Calculations on a N_O-N_O pair in InGaZnO4 in #10 (Ga/Zn row-ordered model, q = +2, S = 1, O sites with 2 Ga + 2 Zn at 1.99 Å mean and 3 In + 1 Zn at 2.12 Å mean, ≈C1 symmetry) with HSE06 hybrid DFT (remark: such values missed their lab check; the ground state is unsure; not corrected for spin contamination) yield an axial ZFS D_SS from the spin-spin interaction alone of 20827 MHz and a spin-spin ZFS parameter abs(E_SS) of 303 MHz.

With PBEsol on HSE06 geometries, we obtain for a Ge_Si-B_C pair in 4H-SiC (4H polytype, q = +1, S = 1, Si(h) and C(k) sites, near-C1) (remark: such values missed their lab check; the ground state is unsure; not corrected for spin contamination; values under 150 MHz may be the supercell's) an axial ZFS D_SS from the spin-spin interaction alone of 1730 MHz and a spin-spin ZFS parameter abs(E_SS) of 31 MHz.

Calculations on a v_Si-Bi_Si pair in Si-I (q = +1, S = 1, approx. Cs point group) with PBEsol on HSE06 geometries (remark: such values missed their lab check; the ground state is unsure; not a gapped ground state in this method; not corrected for spin contamination; values under 150 MHz may be the supercell's; D's sign means little) yield an axial ZFS D_SS from the spin-spin interaction alone of -246 MHz and a spin-spin ZFS parameter abs(E_SS) of 71 MHz.